Simulation summary

Compound, Case, Functional, Minimum adsorbate–surface O–Ru distance [Å]
atomic O adsorbed on Ru(0001) precovered with 1.3 dmpd per nm², "1.59 nm² cell, dmpd: 2,4-dimethylpentadienyl", rev-vdW-DF2, 2.00